Calculated properties

compound & symmetry & case & method & result \\
\hline
Ti2SnC MAX phase & - & spin-orbit: if heavy & the Boltzmann equation for a metal (on r2SCAN's electron-phonon coupling, with PBEsol's spin-orbit correction) & phonon-limited resistivity at 300 K 14.30 μΩ cm; phonon-limited resistivity at 300 K along the best direction in r2SCAN, with any correction for spin-orbit coupling 11.33 μΩ cm; ratio of the highest to the lowest resistivity by direction in r2SCAN, with any correction for spin-orbit coupling 2.66; mean free path of electrons at 300 K in r2SCAN, with any correction for spin-orbit coupling 9.8 nm; Drude lifetime of the electrons at 300 K in r2SCAN, with any correction for spin-orbit coupling 16.3 fs; resistivity at 300 K of a square wire 8 nm wide in r2SCAN, with any correction for spin-orbit coupling 20.7 μΩ cm \\
AsS2 & No. 4 & - & a photodiode's simulation (drift-diffusion, with HSE06's gap and AMSET on r2SCAN's bands) & bandwidth-efficiency product 0.00 GHz; quantum efficiency at 670 nm 0.00 % \\
Ag2Au3Zn3 & No. 99 & - & r²SCAN & shear modulus 21 GPa; Young's modulus 61 GPa \\
HfTa2Te6 & No. 12 & - & optB86b-vdW & density 8.76 g/cm³; energy above competing phases 41 meV/atom; states at Fermi level 0.62 per eV per atom \\